Computed values

Crystal  Space group  Functional  Remark  Mean density of states in a window of roughly ±0.2 eV centred on E_F [states/eV per atom]
trigonal PbSnZnSe3  P3m1  rev-vdW-DF2  doubtful  0.042